First-principles data

DFT-r2SCAN gives Ba₂BiTaO₆ in I4/m a lowest ω_opt(Γ) (< 0 if imaginary) of -25.98 cm^-1.